Simulation summary

bare tungsten(110), reaction [C4H9S]* + WCl5 → Cl* + [C4H9S]WCl4 at a full inhibitor layer of butanethiol (bound by BuSH → C4H9S* + ½ H2; 6.1 per nm²), supercell area of 1.48 nm² by r2SCAN+rVV10 (remark: an inhibitor lifts off the surface, over an unknown barrier; includes a rearrangement of the surface) → reacting W-S distance at the transition state 2.28 Å, reacting W-Cl distance at the transition state (shorter of two) 2.77 Å, reacting W-Cl distance at the transition state (longer of two) 3.36 Å